formula; case; method; remark; result
gas-phase dipolar dissociation e⁻ + MoBr2(CO)2 → MoBr2(CO)⁻ + CO⁺ + e⁻; -; B2GP-PLYP-D3(BJ)//ωB97X-D3(BJ); not checked against measurements; thermochemical reaction threshold ΔE(0 K) 13.48 eV
the aqueous cleavage of the Si-Sn bond of SiH2(OH)-SnH3 (a cluster model of SiGeSn) by HF2⁻; 3 further explicit waters, etchant at 1 mol/L, direct path with no adduct; DLPNO-CCSD(T)/CBS//B3LYP-D4 plus ωB97M-V/SMD solvation; this method missed its lab check; "relative Gibbs energy of the pre-reactive complex (25 °C, separated reactants as zero) 24.1 kJ/mol; Gibbs energy of the first transition state relative to the separated reactants (Si-F forms, Si-Sn breaks and 2 H transfers, 25 °C) 68.8 kJ/mol; Gibbs energy of the first intermediate relative to the separated reactants (with the bond broken and a new group on the center, 25 °C) -6.5 kJ/mol; ΔG(separated reactants → TS2) for Si–F bond formation with transfer of H at 25 °C 18.9 kJ/mol; ΔG(separated reactants → Int2) at 25 °C, with the bond cleaved and a new substituent on the central atom -0.8 kJ/mol; INT3 free energy at 25 °C referenced to infinitely separated reactants (after bond scission, with a new group on the reaction center) -18.8 kJ/mol"